r2SCAN run on Co in hcp Ru at the symmetric tilt grain boundary with boundary plane (11-24) and rotation axis [1-100], solute on the Ru site 1.2 Å away from the interface plane, boundary area of 0.65 nm² per solute atom (remark: this method missed its lab check) finished: impurity segregation energy with respect to the substitutional position in bulk Ru (negative = attractive) = -0.41 eV